tetragonal Y4Au3Li (#123) | hybrid DFT (HSE06) (remark: without LO-TO splitting) | maximum zone-center phonon frequency (no LO-TO splitting): 332 cm-1
rhombohedral BeCdZn2Te4 (#160) | MACE-MPA-0 (machine-learned potential) (remark: without LO-TO splitting) | maximum zone-center phonon frequency (no LO-TO splitting): 469 cm-1
monoclinic scandium(III) selenide (#11) | DFT (LDA) (remark: without LO-TO splitting) | maximum zone-center phonon frequency (no LO-TO splitting): 314 cm-1
Ruddlesden-Popper Ba2ZrO4 (I4/mmm), -4.5% biaxial strain in the (001) plane | DFT (r2SCAN) (remark: without LO-TO splitting) | maximum zone-center phonon frequency (no LO-TO splitting): 673 cm-1
tetragonal CsRbCaH4 (#107), +1.5% shear strain between [100] and [001] | DFT-PBEsol (remark: without LO-TO splitting) | maximum zone-center phonon frequency (no LO-TO splitting): 1116 cm-1
tetragonal Ta7Pt (#139), -1.5% uniaxial strain along [100] | EAM (force field) (remark: without LO-TO splitting) | maximum zone-center phonon frequency (no LO-TO splitting): 161 cm-1
cubic CsAsN2 (#227) | hybrid DFT (HSE06) (remark: doubtful: two programs disagree under PBEsol; without LO-TO splitting) | maximum zone-center phonon frequency (no LO-TO splitting): 1147 cm-1
monoclinic SrTiNb2O8 (#12) | DFT-PBEsol (remark: without LO-TO splitting) | maximum zone-center phonon frequency (no LO-TO splitting): 903 cm-1
orthorhombic MgGa2PbN4 (#25) | PET-MAD-S 1.6 (machine-learned potential) (remark: without LO-TO splitting) | maximum zone-center phonon frequency (no LO-TO splitting): 670 cm-1
tetragonal HfNi4 (#87) | DFT-PBEsol (remark: without LO-TO splitting) | maximum zone-center phonon frequency (no LO-TO splitting): 253 cm-1
orthorhombic Ru2AgCu3 (#38), at 3 GPa | DFT (r2SCAN) (remark: without LO-TO splitting) | maximum zone-center phonon frequency (no LO-TO splitting): 239 cm-1
TaMn4Os (F-43m) | PET-OMat-S (machine-learned potential) (remark: without LO-TO splitting) | maximum zone-center phonon frequency (no LO-TO splitting): 273 cm-1
trigonal AuGeBi (#156) | hybrid DFT (HSE06) (remark: without LO-TO splitting) | maximum zone-center phonon frequency (no LO-TO splitting): 167 cm-1
Na2PdH6 (Fm-3m), +3% uniaxial strain along [001], other dimensions held | r²SCAN+D3(BJ) (remark: without LO-TO splitting) | maximum zone-center phonon frequency (no LO-TO splitting): 2007 cm-1
tetragonal HgBe4S5 (#119), -3% uniaxial strain along [110] | DFT-PBEsol (remark: without LO-TO splitting) | maximum zone-center phonon frequency (no LO-TO splitting): 645 cm-1
tetragonal MgAg2SnSe4 (#111), +3% uniaxial strain along [001], other dimensions held | DFT-PBEsol (remark: without LO-TO splitting) | maximum zone-center phonon frequency (no LO-TO splitting): 273 cm-1